## IrYCa(110) surface (F-43m), 16.6 Å thick film
r2SCAN results
surface formation energy: 0.97 J m-2

## PdPtSc2(110) surface (Fm-3m), 9.2 Å thick film
SevenNet-l3i5 (machine-learned potential) results
surface formation energy: 0.82 J m-2

## IrHf2(001) surface (I4/mmm), 10.4 Å thick film
LDA results
remark: doubtful: it includes the strain energy of another functional's geometry
surface formation energy: 2.25 J m-2

## PtRh(110) surface (I41/amd), 9.5 Å thick film
HSE12s results
remark: doubtful: it includes the strain energy of another functional's geometry
surface formation energy: 2.27 J m-2

## CuRbO2(100) surface (Cmcm), 7.3 Å thick film
LDA results
remark: doubtful: it includes the strain energy of another functional's geometry
surface formation energy: 0.33 J m-2

## PdIrLa2(110) surface (P4/mmm), 5.0 Å thick film
HSEsol results
remark: doubtful: it includes the strain energy of another functional's geometry
surface formation energy: 0.75 J m-2

## InZnCsP2(010) surface (C2/m), 6.2 Å thick film
LDA results
remark: doubtful: it includes the strain energy of another functional's geometry
surface formation energy: 0.61 J m-2

## AlScN2(101) surface (P4/nmm), 11.5 Å thick film
PET-MAD-S 1.6 (machine-learned potential) results
surface formation energy: 3.02 J m-2

## Al4NiSc(110) surface (P21/m), 3.8 Å thick film
HSE06 results
remark: doubtful: it includes the strain energy of another functional's geometry
surface formation energy: 1.70 J m-2

## Ca2VIr3 (P63/mmc), (10-10) surface, 14.2 Å film
r²SCAN+SOC results
remark: doubtful: it includes the strain energy of another functional's geometry
surface formation energy: 1.61 J m-2

## Cu4Ag5(010) surface (Fmm2), 5.9 Å thick film
HSE06 results
remark: doubtful: it includes the strain energy of another functional's geometry
surface formation energy: 0.92 J m-2

## ZnLiRbO2(110) surface (C2/m), 12.7 Å thick film
BEEF-vdW results
remark: doubtful: it includes the strain energy of another functional's geometry
surface formation energy: 0.76 J m-2